Simulation summary

With GGA-PBEsol, we obtain for monoclinic SbFeO<sub>2</sub>F<sub>2</sub> [C2/c, #15] (+2% biaxial strain parallel to (100)) (remark: doubtful) an electron effective mass of 6.26 m_e. With MACE-MPA-0 (machine-learned potential), we obtain for HfZrTi2O8 [Cm] a cell volume per atom of 13.3 A^3/atom.